First-principles data

orthorhombic Sn5Nb (Pmma, no. 51), substitutional Ti impurity at the Nb site, substituted fraction x = 1/4 by HSE06 → electronic density of states near the Fermi level (within about 0.4 eV) 0.371 states/eV per atom
Ti2SiGe (Pmmm), neutral Si-on-Ge antisite, 32-atom cell by LDA → electronic density of states near the Fermi level (within about 0.4 eV) 0.660 states/eV per atom
triclinic Ti4HfN (P-1, no. 2), neutral Hf on the Ti site (14-fold site), cell size N_atoms = 36 by HSE06 → electronic density of states near the Fermi level (within about 0.4 eV) 0.497 states/eV per atom
tetragonal Rh2MgSrGe2 (P4mm, no. 99), neutral Rh on the Mg site, cell size N_atoms = 24 by HSE06 → electronic density of states near the Fermi level (within about 0.4 eV) 0.277 states/eV per atom